Simulation summary

formula	space group	system	method	remark	result
fluorinated monoclinic HfO2(001), with 7.6 bridging F per nm²	-	O atom (bonded to C; one of 4 alike) of intact adsorbed Mo(CO)6, coverage 0.95 per nm²	r2SCAN ΔSCF on r2SCAN+rVV10 geometries	not checked against measurements; one of several forms of this termination; the surface is metastable, as it has a lower form	core-level O 1s binding-energy shift relative to O bonded to C in gaseous hexacarbonylmolybdenum 0.12 eV; initial-state part of the O 1s shift (relative to O bonded to C in gaseous hexacarbonylmolybdenum) 0.83 eV; final-state (screening) part of the O 1s shift (relative to O bonded to C in gaseous hexacarbonylmolybdenum) -0.71 eV
restructured clean β-Si3N4(0001) after N-to-Br exchange of 1.3 N nm⁻² at 3 Br per N removed	-	1.50 nm² cell	r2SCAN+rVV10	a rebuilt layer, which a real surface needn't reach	no. of broken back bonds (whole cell) 5
reaction Rh(EtCp)(cod)* → Rh(cod)* + (EtCp)* on Rh(211) precovered with 7.9 NH per nm²	-	1.78 nm² cell, cod: 1,5-cyclooctadiene	harmonic transition-state theory on RPBE//rev-vdW-DF2	any barrier to entering the layer is left out; only an estimate, as no saddle converged; may be too fast, as any rise to the separated fragments isn't counted	log10 of the reactive uptake coefficient at 300 °C, excluding site blocking by the layer -34.9
interstitial Ir in amorphous TiO2	-	charge +1, mean over cells' lowest sites	r²SCAN	this method missed its lab check; a learned potential made the glass	first-neighbour distance of the Ir atom 1.97 angstrom
single Sn adatom on TiN(111) with 1 ML of O occupying the sites of the next N layer	-	-	r2SCAN+rVV10	this method missed its lab check on metal adatoms; an idealized termination	Ead, free-atom reference (negative for exothermic adsorption) -2.983 eV
Ta substituting for Si at the coincidence interface of Si-terminated CoSi2(111) with Ta-terminated WC-type TaN(0001)	-	one solute atom per 0.86 nm², matched at 7:12 surface cells, rotated by 10.9°, TaN strained by -2.2% and -2.2%	r²SCAN	not checked against measurements; an idealized interface, with no sites tried inside the TaN	solute segregation energy to the energetically preferred site from a substitutional site in bulk CoSi2 (negative if bound) -0.54 eV
vacuum-separated ZrO2 (-111) slab containing 6 cation layers and constructed from the monoclinic structure (space group P21/c)	-	with 2 H2O taken up on each face, doped with 2 Al for Zr and 1 O vacancy per 44 Å² cell, dopants in the second cation layer	PBEsol on r2SCAN+rVV10 geometries	not checked against measurements; sensitive to the arrangement of H	change in E_vac(dopant side) − E_vac(far side) due to doping -0.31 eV
amorphous InZnO_x (In/Zn = 2/1)	-	O atom (of a hydroxyl; neighbours In at 2.13 Å (which has 6 O), In at 2.16 Å (6 O); H at 0.992 Å; 0.99 Å from the defect) at interstitial H (charge +1; as a hydroxyl; nearest metals In at 2.6 Å, In at 2.7 Å, In at 3.0 Å, In at 3.1 Å and In at 3.1 Å), 1 eV broadening, energy scale calibrated to ZnO's measured peak	r2SCAN with half a core hole	not checked against measurements; a learned potential made the glass; includes a lasting rearrangement of the glass	O K-edge σ_abs at peak 1 of 2 0.66 Mb; O K-edge XANES peak height (absolute cross section, 2nd of 2 peaks) 1.66 Mb
monoclinic ZrO2	P2_1/c	Si_Zr, charge -1, C1 symmetry, local vibrational mode: the highest of 2, mainly a stretch of O-Si	r²SCAN	-	squared amplitude of the normalised mass-weighted eigenvector on one O atom at a distance of 1.66 Å from the defect Si 0.67; kinetic energy distribution (KED) fraction for the Si atom in the defect 0.17; squared amplitude of the normalised mass-weighted eigenvector on one O atom at a distance of 1.69 Å from the defect Si 0.07
aqueous cleavage of the Si-H bond of Si-H at a corner of a ten-atom cage cut from silicon and capped with H, as on a (111) face (a cluster model of silicon) by HF2⁻ with NH4⁺	-	3 further explicit waters, etchant at 1 mol/L, its parts already together, direct path with no adduct	r2SCAN-D4/SMD//B3LYP-D4	this method missed its lab check; the change with temperature is unreliable	lg(k/s⁻¹) per bond from Eyring theory at 80 °C and c(preassociated etchant) = 1 mol/L -4.5
NiSi2 (nickel silicide)	Fm-3m	C_i, most stable site, C next to 3 Si and 1 Ni, C taken from diamond	RPBE on rescaled r2SCAN geometries	not checked against measurements	solution energy without ZPE correction 3.18 eV
reaction Ru(C2H5)Cp(CO)2* → Ru(C2H5)(CO)2* + (Cp)* on Ru(10-15) precovered with 4.1 C2H5 per nm²	-	1.69 nm² cell	r2SCAN+rVV10//rev-vdW-DF2	the same calculation in rev-vdW-DF2 missed its lab check on clean surfaces' barriers; the barrier may be far too high, as the path may not begin at the reactant's lowest pose; the saddle has no imaginary mode on a rigid slab; DFT didn't follow the whole path; it binds differently on the clean surface; the clean surface's value is doubtful	transition-state energy relative to that on the clean surface, both referenced to the gas phase 2.02 eV
wurtzite ZnO(0001) carrying 5.6 bridging OH groups per nm²	-	etch step *Zn + *OH + HF(g) + NH3(g) → *Zn-F + H2O(g) + NH3(g) (HF turning OH into H2O, with NH3 as the proton's relay), 1.08 nm² cell	HSE06-D3(BJ)//r2SCAN+rVV10	the polar slab has an unscreened field	calculated Eg of the thin slab before reaction, surface states included 2.83 eV; vacuum-aligned HOMO level of the starting slab -5.01 eV; slab LUMO energy vs. vacuum before the reaction step -2.18 eV; calculated Eg (thin slab with surface states, after the step, any gaseous product desorbed) 2.86 eV; highest occupied energy level of the slab relative to vacuum after the reaction step and removal of any gaseous product -6.35 eV; lowest unoccupied energy level of the slab relative to vacuum after the reaction step and removal of any gaseous product -3.49 eV
aqueous cleavage of the Si-N bond of Si(OSiH3)(NH2)2-NHSiH3 (a cluster model of silicon oxynitride) by HO2⁻ (keeping its O-O bond)	-	3 further explicit waters, etchant at 1 mol/L, associative path	ωB97M-V/C-PCM//B3LYP-D4	this method missed its lab check; the change with temperature is unreliable; ωB97M-V's Si-N barriers are far below those from measured etch rates	log10(k_Eyring/s⁻¹) per bond at 80 °C with 1 mol/L etchant 3.7
hydrogen transfer from adsorbed hfac to the Ir(100) surface to form CF3C(O)CC(CF3)O* + H*	-	hfac: hexafluoroacetylacetonate	rev-vdW-DF2	not checked against measurements	reaction energy relative to isolated adsorbed species, without coadsorbate interactions -0.17 eV
a-InGaZnO (In:Ga:Zn = 4:1:1)	-	O atom (bonded to 2 In and 1 Ga; 3.09 Å from the defect) at interstitial H (charge +1; as a hydroxyl; nearest metals Ga at 2.7 Å, In at 2.7 Å, In at 2.8 Å, In at 2.9 Å and In at 3.0 Å)	r²SCAN	such values missed their lab check; a learned potential made the glass; includes a lasting rearrangement of the glass	¹⁷O NMR quadrupolar coupling parameter C_Q 5.80 MHz; quadrupolar asymmetry parameter ηQ 0.36
aqueous complex-formation reaction Cd(C2H4NO2)(H2O)4⁺ + C2H4NO2⁻ = Cd(C2H4NO2)2(H2O)2⁰ + 2 H2O	-	ligand, in any protonation state: glycinate	ωB97M-V/SMD//B3LYP-D4 with no outer waters	this method missed its lab check; the method's mean absolute error on like measurements is 9.3 log units	log10 of the stability constant at 25 °C 10.0; ΔrG⦵(25 °C) -57.3 kJ/mol
6-cation-layer rutile (P42/mnm) TiO2(110) slab in vacuum	-	2×1 cell, bare, doped with 2 In for Ti and 1 O vacancy per 38 Å² cell, dopants in the outermost cation layer	r2SCAN+rVV10	this method missed its lab check	segregation energy of In from the film's middle, negative if favorable -0.515 eV per In
SiC	P63mc	V on Si's site at the C core of the basal 90° Shockley partial, 4H polytype, Burgers vector 1/3⟨1-100⟩, line along ⟨11-20⟩, glide plane (0001), core structure: glide set, with the single-period reconstruction, one defect per 12.3 Å of line	HSE06 on r2SCAN geometries	the same calculation in r2SCAN missed its lab check in Si	dislocation binding energy for a Fermi level 0.51 eV above the valence band maximum, positive if attractive 1.16 eV; dislocation binding energy for a Fermi level 2.61 eV above the valence band maximum, positive if attractive 1.06 eV
AlN (aluminum nitride)	-	Hf_Al–Zr_Al center, charge -1, spin 1/2, about Cs symmetry, nucleus: Al with 4 N at 1.85 to 1.90 Å, 4.12 Å from the atom with the most spin, mean of 2 alike	HSE06	the isotropic part lacks core polarization	smallest-magnitude principal value of the ²⁷Al hyperfine tensor -0.94 MHz; aluminum-27 A-tensor principal value ranked second by magnitude -5.73 MHz; principal ²⁷Al hyperfine coupling of largest magnitude -5.93 MHz
alpha-Al2O3	R-3c	Zr_Al–Zr_Al center, in its lowest form at each charge	HSE06	the supercell may bias an open shell's anisotropy; not checked against measurements	biaxial strain coefficient of the formation energy ((001) plane, tensile strain positive) in charge state -1, Fermi energy at the valence-band maximum -700 meV/%; rate of change of the formation energy with uniaxial-stress tensile strain along [100], q = -1, Fermi energy at the valence band edge, lowest value over orientations -288 meV/%; strain coefficient of the formation energy (tension positive) for uniaxial loading along [100] with free lateral relaxation, most positive over orientations, charge -1, Fermi level at EV -221 meV/%
amorphous GaZnO_x (Ga/Zn = 2/1)	-	O atom (bonded to 2 Ga and 1 Zn; 3.10 Å from the defect) (the lower in shift of 2 such) at interstitial H (charge +1; as a hydroxyl; nearest metals Zn at 2.4 Å, Ga at 2.4 Å, Ga at 2.6 Å, Zn at 2.6 Å and Ga at 2.8 Å)	r²SCAN	not checked against measurements; a learned potential made the glass; includes a lasting rearrangement of the glass; without the cell's charged background, about 0.2 eV higher per unit of positive charge; with the core hole its sign may differ	initial-state O 1s core-level shift (CLS) from the mean O binding energy in the defect-free film 0.03 eV; initial-state ΔBE(O 1s) vs. the same atom without the defect -0.13 eV
product complex (PC) for the ligand exchange Zr(CH3)2F2(g) + Al(CH3)3(g) → Zr(CH3)3F(g) + Al(CH3)2F(g)	-	singlet	ωB97M-V//ωB97X-D3(BJ)	not checked against measurements	H − H(separated reactants) at 298 K -105.8 kJ/mol
gaseous BMe3(SMe2)	-	name: (dimethyl sulfide)trimethylboron	CCSD(T)//ωB97X-D3(BJ)	not checked against measurements; the ion is at best metastable; a dipole-bound anion wouldn't show in this basis	AEA (anion consists of loosely bound fragments) -0.04 eV